Computed values

PBEsol predicts that Mn4AlFeCo2C8 (space group C2) has a mean atomic volume of 10 Å³/atom.